hexagonal WSi2 (P6222): calculated and measured properties

Density. Calculations give 10 g/cm³ with HSE, 9.97 g/cm³ with GGA-PBEsol, 9.96 g/cm³ with r²SCAN, 10.01 g/cm³ with r2SCAN+rVV10 and 9.754 g/cm³ with GGA-PBE. In the lab it is 10.12 g/cm³ (CrSi2 type (C40), X-ray density).

Lattice constant a. Calculations give 4.581 Å with r²SCAN, 4.615 Å with GGA-PBE and 4.578 Å with GGA-PBEsol. Experiment gives 4.614 Å (CrSi2 type, hexagonal, 300 K) and 4.61 Å (hexagonal C40, metastable phase).

Lattice constant c. Calculations give 6.646 Å with GGA-PBE, 6.612 Å with r²SCAN and 6.605 Å with GGA-PBEsol. Measurements give 6.414 Å (hexagonal) and 6.415 Å (hexagonal C40).